DFT results

With r2SCAN on r2SCAN+rVV10 geometries, we obtain for a free-standing (110) film of 8 cation layers cut from monoclinic (P21/c) ZrO2 (with 3 × (O added as a peroxide) on each face per 39 Å² cell) (remark: not checked against measurements) an E_surf (mean of both faces, relative to the crystal and free O2 at 0 K) of 2.16 J m-2, an E − E_ref (ref.: bulk monoclinic P21/c with isolated O2 at 0 K) of 649.7 meV per cation, an oxygen adsorption energy E_ads per adatom in the peroxo configuration, with respect to the clean film and O2 (exothermic if negative) of 0.536 eV and an absolute vacuum-level difference between the two surfaces of 0.00 eV.
With CCSD(T)//ωB97X-D3(BJ), we obtain for the gas-phase dissociative electron attachment e⁻ + SiH2(OMe) → SiH2⁻ + OCH3 (remark: not checked against measurements) a thermochemical reaction threshold ΔE(0 K) of 2.65 eV.
Calculations on a Ga atom (bonded to 4 O; to 5 O without the defect; 2.90 Å from the defect) at an O vacancy holding one H (charge -1; as H on metal; the missing O was bonded to 1 In and 2 Ga; nearest metals In at 1.6 Å, Ga at 1.7 Å, Ga at 2.0 Å, Zn at 3.4 Å and In at 3.8 Å) in non-crystalline In–Ga–Zn oxide with [In]:[Ga]:[Zn] = 1:2:1 with DFT-r2SCAN (remark: not checked against measurements; a learned potential made the glass; metals trap two of the electrons, and in HSE06 such forms are almost never as stable as charge +1; without the cell's charged background, about 0.2 eV higher per unit of positive charge; with the core hole its sign may differ) yield an initial-state Ga 1s core-level binding energy shift relative to the Ga average in the defect-free film of -0.39 eV and an initial-state Ga 1s core-level shift (CLS) from the same atom's binding energy in the pristine structure of -0.09 eV.
Calculations on the reaction Hf-O + HCl → Hf-Cl + H-O of one molecule with one Hf-O bond in amorphous HfO2 (at one 2.21 Å bond picked for a low transition state, with the attacked Hf bonded to 7 O, and the leaving O to 3 Hf at angles of 93° and 122° to the bond) with r2SCAN+rVV10 (remark: a learned potential made the glass; other bonds change too; the molecule falls apart with no barrier; the attacked bond doesn't fully break; includes a lasting rearrangement of the glass) yield a change in zero-point energy on reaction (from the free molecule and the empty glass) of 0.14 eV.